First-principles data

compound, theory, remark, "defect segregation energy, E_seg, from the TiN bulk to the boundary (negative for attraction) [eV]"
diffusion of the N vacancy along the Σ13 (510)[001] symmetric tilt grain boundary in rock-salt TiN, DFT (r2SCAN), not checked against measurements, -0.09